When the aqueous cleavage of the B-O bond of B(OH)2-OSi(OH)3 (a cluster model of borosilicate glass) by F⁻ with NH4⁺ (3 further explicit waters, etchant at 1 mol/L, its parts already together, associative path) is calculated with ωB97M-V/SMD//B3LYP-D4 (remark: this method missed its lab check; the change with temperature is unreliable), the activation free energy at 80 °C (largest rise from the reactants or any earlier minimum) is 68.7 kJ mol⁻¹ and the log10 k (Eyring, per bond, k in s⁻¹, 80 °C, 1 M preassociated etchant) is 2.7.
When the wet-etch step in which HF in water breaks the Si-O bond of the SiO2 cluster model Si(OSiH3)F2-OSiH3 (6 extra explicit H2O, [etchant] = 1 M, associative pathway) is calculated with ωB97M-V/SMD//B3LYP-D4 (remark: this method missed its lab check; the change with temperature is unreliable), the activation free energy at 80 °C (largest rise from the reactants or any earlier minimum) is 54.0 kJ mol⁻¹ and the log10 of the reaction rate per bond in 1/s from the Eyring equation at 80 °C with 1 M etchant is 4.9.
When the aqueous cleavage of the Hf-O bond of Hf(OH)3-OAl(OH)2(H2O) (a cluster model of doped or mixed HfO2) by HF2⁻ (3 further explicit waters, etchant at 1 mol/L, a path on which the metal first binds the new group) is calculated with ωB97M-V/SMD//B3LYP-D4 (remark: this method missed its lab check; the change with temperature is unreliable; the metal has fewer neighbors than in many solids, so may react far more easily than its film; the metal may hold too few waters; ωB97M-V's barriers on metals are below measured ones; forms with a further bridge, which can be much lower, were left out), the activation free energy at 80 °C (largest rise from the reactants or any earlier minimum) is 61.7 kJ mol⁻¹ and the log10 of the reaction rate per bond in 1/s from the Eyring equation at 80 °C with 1 M etchant is 3.7.
When the aqueous cleavage of the Si-Si bond of Si(OH)-Si across the dimer of a nine-atom cage cut from Si(100) and capped with H (a cluster model of silicon) by F⁻ (3 extra explicit H2O, [etchant] = 1 M, associative pathway) is calculated with ωB97M-V/SMD//B3LYP-D4 (remark: this method missed its lab check; the change with temperature is unreliable), the activation free energy at 80 °C (largest rise from the reactants or any earlier minimum) is 83.9 kJ mol⁻¹ and the log10 of the reaction rate per bond in 1/s from the Eyring equation at 80 °C with 1 M etchant is 0.5.
We ran ωB97M-V/SMD//B3LYP-D4 on the reaction of Si(OH)3-OH with HF in water that breaks the Si-O bond (2 extra explicit H2O, [etchant] = 1 M, associative pathway) (remark: this method missed its lab check; the change with temperature is unreliable) and found that its activation free energy at 80 °C (largest rise from the reactants or any earlier minimum) is 76.3 kJ mol⁻¹ and its log10 of the reaction rate per bond in 1/s from the Eyring equation at 80 °C with 1 M etchant is 1.6.
We ran ωB97M-V/SMD//B3LYP-D4 on Ge-H bond cleavage in Ge(SiH3)F2-H (SiGe cluster model) by aqueous HF (3 extra explicit H2O, [etchant] = 1 M, associative pathway) (remark: this method missed its lab check; the change with temperature is unreliable; ωB97M-V's barriers for Ge and SiGe are far above those from measured etch rates) and found that its activation free energy at 80 °C (largest rise from the reactants or any earlier minimum) is 127.9 kJ mol⁻¹ and its log10 of the reaction rate per bond in 1/s from the Eyring equation at 80 °C with 1 M etchant is -6.1.
We ran ωB97M-V/SMD//B3LYP-D4 on the aqueous oxidation of the Si-Si bond of Si(OH)-Si at a corner of a ten-atom cage cut from silicon and capped with H, as on a (111) face (a cluster model of silicon) by HO2⁻ (multistep oxidation in 1 M etchant with 3 extra explicit solvent waters) (remark: this method missed its lab check; the change with temperature is unreliable) and found that its activation free energy at 80 °C (largest rise from the reactants or any earlier minimum) is 37.2 kJ mol⁻¹ and its log10 of the reaction rate per bond in 1/s from the Eyring equation at 80 °C with 1 M etchant is 7.4.
When hydrolysis of the Y–O bond in the Y2O3 cluster model YCl2(H2O)-OY(OH)2(H2O) by H2O in aqueous solution (model with 3 extra explicit waters, bond hydrolysis in pure water) is calculated with ωB97M-V/SMD//B3LYP-D4 (remark: this method missed its lab check; the change with temperature is unreliable; the metal has fewer neighbors than in many solids, so may react far more easily than its film; the metal may hold too few waters; ωB97M-V's barriers on metals are below measured ones; forms with a further bridge, which can be much lower, were left out), the activation free energy at 80 °C (largest rise from the reactants or any earlier minimum) is 35.2 kJ mol⁻¹, the base-10 logarithm of the per-bond Eyring rate (s⁻¹) in neat water at 80 °C is 7.7, the activation free energy at 160 °C (largest rise from the reactants or any earlier minimum) is 34.2 kJ mol⁻¹ and the base-10 logarithm of the per-bond Eyring rate (s⁻¹) in neat water at 160 °C is 8.8.
We ran ωB97M-V/SMD//B3LYP-D4 on the wet-etch step in which aqueous F⁻ breaks the Si-Sn bond of the SiGeSn cluster model SiH3-SnH3 (3 extra explicit H2O, [etchant] = 1 M, associative pathway) (remark: this method missed its lab check; the change with temperature is unreliable) and found that its activation free energy at 80 °C (largest rise from the reactants or any earlier minimum) is 71.5 kJ mol⁻¹ and its log10 of the reaction rate per bond in 1/s from the Eyring equation at 80 °C with 1 M etchant is 2.3.
We ran ωB97M-V/SMD//B3LYP-D4 on the aqueous oxidation of the Si-Si bond of SiF-Si at a corner of a ten-atom cage cut from silicon and capped with H, as on a (111) face (a cluster model of silicon) by HO2⁻ (multistep oxidation in 1 M etchant with 3 extra explicit solvent waters) (remark: this method missed its lab check; the change with temperature is unreliable) and found that its maximum Gibbs energy rise from the reactants or any on- or off-path minimum to a later transition state at 80 °C is 62.6 kJ mol⁻¹ and its log10 of the reaction rate per bond in 1/s from the Eyring equation at 80 °C with 1 M etchant is 3.6.
We ran ωB97M-V/SMD//B3LYP-D4 on aqueous-phase Si–N bond breaking by H3PO4 in silicon nitride modeled by the Si(NH2)2F-NHSiH3 cluster (1 further explicit water, etchant at 1 mol/L, associative path) (remark: this method missed its lab check; the change with temperature is unreliable; probably overstates the barrier, as another protonated group would leave first; ωB97M-V's Si-N barriers are far below those from measured etch rates) and found that its activation free energy at 80 °C (largest rise from the reactants or any earlier minimum) is 29.3 kJ mol⁻¹, its log10 of the reaction rate per bond in 1/s from the Eyring equation at 80 °C with 1 M etchant is 8.5, its activation free energy at 160 °C (largest rise from the reactants or any earlier minimum) is 37.6 kJ mol⁻¹ and its log10 of the reaction rate per bond in 1/s from the Eyring equation at 160 °C with 1 M etchant is 8.4.
We ran ωB97M-V/SMD//B3LYP-D4 on the oxidation by aqueous HO2⁻ of the Si-Si bond at a (100)-like SiHF-Si edge site of the H-terminated Si10 cage model of silicon (multistep oxidation in 1 M etchant with 3 extra explicit solvent waters) (remark: this method missed its lab check; the change with temperature is unreliable) and found that its activation free energy at 80 °C (largest rise from the reactants or any earlier minimum) is 31.6 kJ mol⁻¹ and its log10 of the reaction rate per bond in 1/s from the Eyring equation at 80 °C with 1 M etchant is 8.2.
We ran ωB97M-V/SMD//B3LYP-D4 on the aqueous cleavage of the Ge-Si bond of GeH(OH)2-SiH3 (a cluster model of SiGe) by water (3 further explicit waters, in pure water, direct path with no adduct) (remark: this method missed its lab check; the change with temperature is unreliable; ωB97M-V's barriers for Ge and SiGe are far above those from measured etch rates) and found that its activation free energy at 80 °C (largest rise from the reactants or any earlier minimum) is 174.8 kJ mol⁻¹, its base-10 logarithm of the per-bond Eyring rate (s⁻¹) in neat water at 80 °C is -13.0, its activation free energy at 160 °C (largest rise from the reactants or any earlier minimum) is 189.1 kJ mol⁻¹ and its base-10 logarithm of the per-bond Eyring rate (s⁻¹) in neat water at 160 °C is -9.8.
When water-induced Si–O bond rupture facilitated by aqueous NH3 in the organosilicate low-k model compound Si(OSiH3)2(CH3)-OSiH3 (3 extra explicit H2O, [etchant] = 1 M, associative pathway) is calculated with ωB97M-V/SMD//B3LYP-D4 (remark: this method missed its lab check; the change with temperature is unreliable), the activation free energy at 80 °C (largest rise from the reactants or any earlier minimum) is 87.5 kJ mol⁻¹ and the log10 of the reaction rate per bond in 1/s from the Eyring equation at 80 °C with 1 M etchant is -0.1.
When the breaking of the Si–N bond by aqueous H3PO4 in a Si(OSiH3)2(NH2)-NHSiH3 cluster representing silicon oxynitride (3 extra explicit H2O, [etchant] = 1 M, associative pathway) is calculated with ωB97M-V/SMD//B3LYP-D4 (remark: this method missed its lab check; the change with temperature is unreliable; probably overstates the barrier, as another protonated group would leave first; ωB97M-V's Si-N barriers are far below those from measured etch rates), the activation free energy at 80 °C (largest rise from the reactants or any earlier minimum) is 36.5 kJ mol⁻¹, the log10 of the reaction rate per bond in 1/s from the Eyring equation at 80 °C with 1 M etchant is 7.5, the activation free energy at 160 °C (largest rise from the reactants or any earlier minimum) is 54.9 kJ mol⁻¹ and the log10 of the reaction rate per bond in 1/s from the Eyring equation at 160 °C with 1 M etchant is 6.3.
When hydrolysis of the In–P bond in the InP cluster model In(OH)2(H2O)-PH2 by H2O in aqueous solution (model with 3 extra explicit waters, bond hydrolysis in pure water) is calculated with ωB97M-V/SMD//B3LYP-D4 (remark: this method missed its lab check; the change with temperature is unreliable; rough, as its top isn't a saddle; the metal has fewer neighbors than in many solids, so may react far more easily than its film; the metal may hold too few waters; ωB97M-V's barriers on metals are below measured ones), the activation free energy at 80 °C (largest rise from the reactants or any earlier minimum) is 106.7 kJ mol⁻¹, the base-10 logarithm of the per-bond Eyring rate (s⁻¹) in neat water at 80 °C is -2.9, the activation free energy at 160 °C (largest rise from the reactants or any earlier minimum) is 118.9 kJ mol⁻¹ and the base-10 logarithm of the per-bond Eyring rate (s⁻¹) in neat water at 160 °C is -1.4.